Compound, Symmetry, Case, Functional, Remark, Result, observed
(11-20) MgO2Zn surface, P3m1, 8.2 Å thick film, DFT-r2SCAN, -, avg. NN distance rNN 1.923 angstrom; film thickness measured between the outermost atomic centers 6.554 angstrom; minimum nearest-neighbour distance 1.870 angstrom, -
CN2Nb2W, P3m1, "substitutional chlorine impurity at the carbon site, site fraction 1/4", PET-MAD-S 1.6 (machine-learned potential), -, ΔE_sub 3.79 eV, -
As2Fe2LiZn, P4mm, "substitutional nickel impurity at the lithium site, site fraction 1/4", DFT-PBE, -, electronic density of states near the Fermi level (within about 0.4 eV) 0.675 states/eV per atom, -
hcp yttrium, P63/mmc, -, WC, -, electronic density of states near the Fermi level (within about 0.2 eV) 1.942 states/eV per atom; average Fermi velocity 2.592 10⁵ m/s, -
WMoO2S2, P-6m2, "In substituting for Mo, under -1% of biaxial strain in the (0001) plane (on the ordered crystal's own axes), 1 in 4", DFT-PBEsol, doubtful, electronic density of states near the Fermi level (within about 0.4 eV) 0.261 states/eV per atom, -
(010) B2FeNi surface, P21/m, 7.5 Å thick film, DFT-PBE, doubtful: it includes the strain energy of another functional's geometry, surface energy σ 3.07 J/m2, -
HfZrO4 (hafnium zirconate), Pmmn, "(010) surface plane, 7.2 Å thick film", MACE-MPA-0 (machine-learned potential), -, surface energy σ 0.88 J/m2, -
In3N4Y, Pm-3m, "neutral indium-on-yttrium antisite, supercell size: 32 atoms", DFT (LDA), -, electronic density of states near the Fermi level (within about 0.4 eV) 0.040 states/eV per atom, -
(10-10) wurtzite mercury(II) telluride surface, -, 8.0 Å thick film, DFT-PBEsol, -, surface energy σ 0.15 J/m2, -
HfNbSe4, -, "substitutional bromine impurity at the selenium site (next to 1 Hf and 2 Nb) in a sheet, 12.5% Br doping", DFT-r2SCAN, "doubtful: the cells may differ in a second way, such as a distortion that only some of them made, so their differences needn't come from the stated change", electronic density of states near the Fermi level (within about 0.4 eV) 0.316 states/eV per atom, -
N3Sc2Y, P2/m, "neutral vacancy on the nitrogen sublattice (site 3 of 4), pure-element reservoirs, 24-atom supercell", DFT-PBE, -, defect formation enthalpy ΔHf 3.26 eV, -
(110) HfN2Zr surface, P4/mmm, 6.8 Å thick film, DFT-PBE, -, electronic density of states near the Fermi level (within about 0.2 eV) 0.340 states/eV per atom, -
(10-10) GeSi surface, P63mc, H-capped slab of thickness 10.2 Å, DFT-r2SCAN, -, calculated energy gap 0.96 eV, "Si0.5Ge0.5 (alloy, amorphous): optical gap 1.43 eV (film, hydrogenated a-Si,Ge:H, about 50 at.% Ge, magnetron sputtered, Tauc plot)"
(100) InN6Sc5 surface, C2/m, 14.3 Å thick film, HSE03, -, calculated energy gap 0.99 eV, -
CaClF, P63/mmc, "substitutional scandium impurity at the calcium site, site fraction 1/8", DFT-r2SCAN, -, "a 3.875 angstrom; c 8.310 angstrom; doped-site bond distance d_avg, averaged over the 3 nearest neighbours 2.125 angstrom; change in average atomic volume -0.288 %", -
MoS2Te2W, Cm, "isolated sheet, layer number N = 1", PBE+D3(BJ), doubtful, valence band maximum below the vacuum level 4.42 eV, -